| formula | functional | remark | result |
|---|---|---|---|
| monolayer PtTe2/W(110) | r²SCAN+rVV10 with HSE06 band edges | the sheet didn't stay whole; this method failed a lab check: a barrier's change between two contacts, against spectra | φBn 1.05 eV; φBp -0.395 eV |
| CaSnF6(01-12) (R-3)/SrZnO2(001) (Pnma) | r²SCAN+rVV10 with HSE06 band edges | - | valence band offset of CaSnF6 with respect to SrZnO2 -3.85 eV; conduction band offset of CaSnF6 with respect to SrZnO2 0.269 eV |
| InxGa1−xP (x = 0.5)/In0.3125Al0.5625Ga0.125As0.3125P0.6875 heterojunction, coherently strained to (001)-oriented GaAs | HSE06 + spin-orbit coupling | - | valence band offset of In0.5Ga0.5P with respect to In0.3125Al0.5625Ga0.125As0.3125P0.6875 0.138 eV; calculated band gap Eg of In0.5Ga0.5P 1.94 eV |
| 2D heterostructure WTe2/MoTeS | r²SCAN+rVV10 with HSE06 band edges | unreliable, as it has next to no gap; this method failed a lab check: barrier for holes | valence band offset of MoTeS with respect to WTe2 -1.36 eV |
| Nb3Te(111) (Pm-3n) grown on Cr2AlC(0001) (P6_3/mmc) | r²SCAN+rVV10 | - | separation work 4.33 J/m2; shortest film–substrate distance 2.52 angstrom; ΔΦ (Nb3Te relative to Cr2AlC) -1.10 eV |
| YScO3/YxBi1−xScO3 (x = 0.5) heterojunction, coherently strained to (001)-oriented Y0.5Bi0.5ScO3 | a dielectric-dependent hybrid + spin-orbit coupling | this method failed a lab check: barrier for electrons | conduction band offset of Y0.5Bi0.5ScO3 with respect to YScO3 -1.55 eV |
| 2D heterostructure GaGeTe/BiOBr | HSE06 with r²SCAN's spin-orbit shift | - | calculated band gap Eg of BiOBr 3.08 eV; calculated band gap Eg of GaGeTe 1.58 eV |
| Pt(111) (Fm-3m) grown on TiRu(111) (Pm-3m) | r²SCAN+rVV10 | - | separation work 5.51 J/m2; shortest film–substrate distance 2.47 angstrom; ΔΦ (Pt relative to TiRu) 2.29 eV |
| AgAlO2(10-10) (P6_3/mmc)/BaTiO3(110) (P4mm) | r²SCAN+rVV10 with HSE06 band edges | - | valence band offset of AgAlO2 with respect to BaTiO3 1.51 eV; conduction band offset of AgAlO2 with respect to BaTiO3 1.10 eV |
| CdCN2(11-20) (R-3m)/XeF4(10-2) (P2_1/c) | r²SCAN+rVV10 with HSE06 band edges | - | valence band offset of CdCN2 with respect to XeF4 2.50 eV; conduction band offset of CdCN2 with respect to XeF4 1.45 eV |
| NiSi2(110) (Fm-3m) grown on RbI(100) (Fm-3m) | r²SCAN+rVV10 | this method failed a lab check: work of separation | separation work 0.339 J/m2 |
| In0.0625Ga0.9375As/Al0.6875Ga0.3125As0.75Sb0.25 on GaAs(001) | HSE06 + spin-orbit coupling | - | conduction band offset of Al0.6875Ga0.3125As0.75Sb0.25 with respect to In0.0625Ga0.9375As 0.277 eV; valence band offset of In0.0625Ga0.9375As with respect to Al0.6875Ga0.3125As0.75Sb0.25 -0.0407 eV; calculated band gap Eg of In0.0625Ga0.9375As 1.19 eV; calculated band gap Eg of Al0.6875Ga0.3125As0.75Sb0.25 1.43 eV |